DFT results

RhAl3 (P4_2/mnm, #136)
functional: LDA
density of states within about 0.4 eV of the Fermi level: 0.226 states/eV per atom

TaNb2WS8 (Pmm2, #25)
functional: HISS+SOC
density of states within about 0.4 eV of the Fermi level: 0.340 states/eV per atom

TaPtAl (F-43m, #216), (110) facet, slab thickness = 19.1 Å
functional: r2SCAN
mean distance to the nearest neighbour: 2.576 Å
distance between the film's outermost nuclei: 17.03 Å
shortest distance between two atoms: 2.461 Å

RuBiO4 (P2_1/c, #14), (001) facet, slab thickness = 3.7 Å
functional: LDA
remark: doubtful: it includes the strain energy of another functional's geometry
surface energy: 0.90 J/m2

Ir5RhPt2Al8 (Fmmm, #69)
functional: HSE06
volume: 13.6 Å³/atom

FrNbOBr4 (C2, #5)
functional: HSE06
remark: doubtful: it relaxed to a cell whose proportions differ from the given one's by over 8%
calculated widest gap near the Fermi level: 2.975 eV
calculated gap between filled and empty levels: 2.975 eV

Ba3Pd2Cu2 (C2/m, #12)
functional: PBEsol
bulk modulus: 37 GPa

In2GaP2As (I-4m2, #119), Mg_Ga defect, 1 of 5 replaced
functional: HSE06
substitution energy: 0.49 eV